DFT results

PBE run on calcium titanium trioxide (space group Cmcm) finished: E_f = -3.14 eV/atom; vs experimental value: CaTiO3 (Pnma): formation enthalpy -1660.6 kJ/mol (298 K)
PET-OMAD-S (machine-learned potential) run on ordered In0.5Ga0.25Al0.25N (space group Pm) finished: E_f = -0.44 eV/atom
PBEsol run on SrCaSn2O6 (space group P4/mmm) finished: E_f = -2.25 eV/atom
PBEsol run on Mn2PCl (space group P3m1), ferromagnetic configuration finished: E_f = -0.08 eV/atom